First-principles data

orthorhombic Mg5ZrZn6 (space group Cmmm) by r2SCAN -> nearest neighbours (Mg–Zn) 2.77 Å, nearest neighbours (Zr–Zn) 2.84 Å
triclinic K2TlCu2Cl6 (space group P-1) by r2SCAN+rVV10 -> nearest neighbours (Cu–Cl) 2.18 Å, nearest neighbours (Tl–Cl) 3.01 Å, nearest neighbours (K–Cl) 3.04 Å
tetragonal Ca2IrPd3Ge4 (space group P-4m2) by r2SCAN -> nearest neighbours (Pd–Ge) 2.48 Å, nearest neighbours (Ir–Ge) 2.49 Å, nearest neighbours (Ca–Pd) 3.16 Å
Na2ZnH4 (space group Pnma) by r2SCAN -> nearest neighbours (Zn–H) 1.61 Å, nearest neighbours (Na–H) 2.20 Å
tetragonal WOBr4 (space group I4) by r2SCAN+rVV10 -> nearest neighbours (W–O) 1.75 Å, nearest neighbours (W–Br) 2.46 Å
tetragonal MnGa (space group I4/mmm) by r2SCAN -> nearest neighbours (Ga–Ga) 2.49 Å, nearest neighbours (Mn–Mn) 2.67 Å
rhombohedral Na2Mg2Fe2(SO4)3(SeO4)3 (space group R3) by r2SCAN+U -> nearest neighbours (S–O) 1.45 Å, nearest neighbours (Se–O) 1.62 Å, nearest neighbours (Fe–O) 1.95 Å, nearest neighbours (Mg–O) 2.02 Å, nearest neighbours (Na–O) 2.45 Å
rhombohedral MnMoF6 (space group R-3) by r2SCAN+U -> nearest neighbours (Mo–F) 1.97 Å, nearest neighbours (Mn–F) 2.11 Å
orthorhombic Zr2FeNi (space group Amm2) by r2SCAN -> nearest neighbours (Fe–Ni) 2.50 Å, nearest neighbours (Zr–Ni) 2.68 Å, nearest neighbours (Zr–Fe) 2.69 Å
cubic Tm5Mg24 (space group I-43m) by r2SCAN -> nearest neighbours (Mg–Mg) 2.85 Å, nearest neighbours (Tm–Mg) 3.21 Å
cubic Ir2CoGa (space group Fm-3m) by r2SCAN -> nearest neighbours (Ir–Co) 2.59 Å, nearest neighbours (Ir–Ga) 2.59 Å
monoclinic LiEu2IrO6 (space group P2_1/c) by r2SCAN -> nearest neighbours (Ir–O) 1.93 Å, nearest neighbours (Li–O) 2.03 Å, nearest neighbours (Eu–O) 2.34 Å
rhombohedral K3VBr6 (space group R-3c) by r2SCAN+U+rVV10 -> nearest neighbours (V–Br) 2.57 Å, nearest neighbours (K–Br) 3.25 Å
cubic La6Mg2CO (space group Fm-3m) by r2SCAN -> nearest neighbours (La–C) 2.59 Å, nearest neighbours (La–O) 2.63 Å, nearest neighbours (La–Mg) 3.69 Å
triclinic C14H14ClNO6 (space group P-1) by r2SCAN+rVV10 -> nearest neighbours (H–N) 1.03 Å, nearest neighbours (H–O) 1.06 Å, nearest neighbours (C–H) 1.08 Å, nearest neighbours (C–O) 1.21 Å, nearest neighbours (C–C) 1.38 Å, nearest neighbours (C–Cl) 1.74 Å
Rb2BiF5 (space group Pnma) by r2SCAN -> nearest neighbours (Bi–F) 2.25 Å, nearest neighbours (Rb–F) 2.79 Å
full-Heusler Rh2HfIn by r2SCAN -> nearest neighbours (Rh–Hf) 2.79 Å, nearest neighbours (Rh–In) 2.79 Å
Ba4PuS6 (space group R-3c) by r2SCAN+rVV10 -> nearest neighbours (Pu–S) 2.69 Å, nearest neighbours (Ba–S) 3.11 Å
rhombohedral Ru (space group R-3m) by r2SCAN -> nearest neighbours (Ru–Ru) 2.60 Å
monoclinic V4CSe5 (space group C2/m) by r2SCAN -> nearest neighbours (V–C) 1.93 Å, nearest neighbours (V–Se) 2.44 Å
orthorhombic Pd5Zn3 (space group Cmmm) by r2SCAN -> nearest neighbours (Pd–Zn) 2.53 Å, nearest neighbours (Pd–Pd) 2.67 Å
trigonal LaTiTeO6 (space group P312) by r2SCAN -> nearest neighbours (Ti–O) 1.99 Å, nearest neighbours (Te–O) 2.01 Å, nearest neighbours (La–O) 2.46 Å
rhombohedral K8I4BrCl3 (space group R-3m) by r2SCAN+rVV10 -> nearest neighbours (K–Cl) 3.20 Å, nearest neighbours (K–Br) 3.25 Å, nearest neighbours (K–I) 3.42 Å
Li4SrYb2P4 (space group Immm) by r2SCAN -> nearest neighbours (P–P) 2.38 Å, nearest neighbours (Li–P) 2.54 Å, nearest neighbours (Yb–P) 2.95 Å, nearest neighbours (Sr–P) 3.09 Å